Calculated properties

compound, space group, system, theory, remark, result
tetragonal AlBiLa6, No. 123, "neutral vacancy on the lanthanum sublattice (next to 4 Bi and 8 La), 32-atom cell, from the pure elements", MS-B86bl, doubtful: it includes the strain energy of another functional's geometry, formation energy 1.20 eV
tetragonal Ba2CuN2(100), No. 139, 6.0 Å film, r2SCAN, -, density of states within about 0.2 eV of the Fermi level 0.596 states/eV per atom
orthorhombic NbW(110), No. 38, 7.8 Å film, r2SCAN, -, mean distance to the nearest neighbour 2.628 Å; distance between the film's outermost nuclei 6.407 Å; shortest distance between two atoms 2.529 Å
cubic CHfN3Ti3, No. 221, "tin on the hafnium site, 1 in 4", HSE12s, -, density of states within about 0.4 eV of the Fermi level 0.312 states/eV per atom
tetragonal Ru2Si2Sm, No. 139, -, LDA, -, net magnetic moment 1.14 μB/atom
orthorhombic Ag3Al4Ba2Ga, No. 21, "calcium on the barium site, 1 in 6", r2SCAN, -, lattice constant a 6.402 Å; lattice constant b 6.440 Å; lattice constant c 11.14 Å; mean distance from the doped site to its 16 nearest neighbours 3.481 Å; change in volume per atom -2.123 %
cubic AgIrScZr(110), No. 216, 7.0 Å film, SG4, -, work function 3.76 eV
LaRu2SiAs, I4mm, "(100) surface, 6.3 Å film", HSE06, -, computed band gap 0.00 eV
monoclinic LaNa2S3SbTe, No. 6, -, PBEsol, -, static dielectric constant 34.7
rhombohedral Ga7P6Sb, No. 160, "neutral vacancy on the gallium sublattice (site 4 of 7), 42-atom cell", CAM-B3LYP, -, computed gap between filled and empty levels 0.000 eV; largest spin moment on one atom 0.446 μB
InAl5P2As4, Pm, "neutral O interstitial, 24-atom cell", MS2, -, computed widest gap near the Fermi level 1.508 eV; computed gap between filled and empty levels 1.508 eV
hexagonal C2SbSc3, No. 194, "neutral vacancy on the carbon sublattice, 36-atom cell, from the pure elements", LDA, doubtful: it includes the strain energy of another functional's geometry, formation energy -0.07 eV
rhombohedral Br6MnSnTl2, No. 148, -, PBEsol, -, lattice constant a 7.756 Å; lattice constant c 18.33 Å; density 5.538 g/cm³; mean distance to the nearest neighbour 2.795 Å; mean distance from Tl to its 6 nearest neighbours 3.323 Å
tetragonal CuInPd2, No. 123, "neutral copper-on-palladium antisite defect, 32-atom cell", r2SCAN, -, mean outward shift of the defect site's first shell of neighbours -0.025 Å; largest shift of a host atom 0.064 Å
monoclinic Ag12Au2In5(110), No. 12, 13.3 Å film, HSE06, doubtful, density of states within about 0.2 eV of the Fermi level 0.261 states/eV per atom
orthorhombic Hf2NiSi3, No. 69, "germanium on the silicon site (site 1 of 2), 1 in 18", PET-OMAD-S (machine-learned potential), -, substitution energy 0.61 eV
cubic AuNi4Sc, No. 216, -, BEEF-vdW, -, density of states within about 0.4 eV of the Fermi level 1.073 states/eV per atom
monoclinic ordered Hf0.25Zr1.75O, No. 8, -, r²SCAN+rVV10, -, density of states within about 0.4 eV of the Fermi level 0.431 states/eV per atom; energy of mixing from Zr2O and Hf2O in the Pnnm structure 0.974 meV/atom
trigonal Ca3N2(11-20), No. 164, 11.5 Å film, r2SCAN, -, electron affinity 1.85 eV
orthorhombic As2CsNaPt(100), No. 63, 6.8 Å film, AM05, doubtful: it includes the strain energy of another functional's geometry, surface energy 0.12 J/m2
Zr3Au2Al, Fd-3m, -, r2SCAN, -, computed gap between filled and empty levels 0.000 eV
MnCl4, C2/c, "neutral Mn vacancy, 30-atom cell", DD-RSH-CAM, -, computed gap between filled and empty levels 0.999 eV; net spin moment of the cell 13 μB; largest spin moment on one atom 3.614 μB
tetragonal HfMg3Pd4(110), No. 123, 6.9 Å film, r2SCAN, -, density of states within about 0.2 eV of the Fermi level 0.474 states/eV per atom
orthorhombic Ca2Se2SiTe2, No. 65, -, PBEsol, -, bulk modulus 33 GPa
gamma-InSe, -, "tantalum on the indium site (site 2 of 2), 1 in 14", r²SCAN+D3(BJ), -, net spin moment of the cell 2 μB; largest spin moment on one atom 1.077 μB
SC16 AsGa, -, "tellurium on the gallium site, 1 in 32", PET-OMAD-S (machine-learned potential), -, substitution energy 1.55 eV
monoclinic MoS10Sn4, No. 12, "2D form, 1 layer", HSE06, -, largest spin moment on one atom 1.489 μB
BaYb2NiO5, -, "(100) film, about 7 Å thick, with Pt for the outermost Ni", MGGAC, 4f moments left out, largest spin moment on one atom 1.600 μB
rhombohedral GaPd2RhSc4, No. 166, "indium on the gallium site, 1 in 4", HSE06, -, substitution energy 0.50 eV
tetragonal AsGaIn2Sb2, No. 119, "zinc on the indium site, 1 in 10", MACE-MPA-0 (machine-learned potential), -, substitution energy 0.03 eV
Al2Ga2Mn3, -, "(100) thin film, about 8 Å thick (on the ordered crystal's own axes), with Sn for the outermost Al", LDA+SOC, -, work function 4.72 eV
tetragonal CMo4P, No. 97, -, PBEsol, -, density of states within about 0.4 eV of the Fermi level 0.671 states/eV per atom; energy of mixing from Mo2P and Mo2C in the I4/mcm structure 122.5 meV/atom